Computed values

Q: What does LDA give for a 2D slab of InS?
A: The ionization potential (IP) is 6.6 eV.

Q: What does PBE+D3(BJ) give for a 2D slab of BiInSe3 (remark: doubtful)?
A: The ionization potential (IP) is 5.7 eV.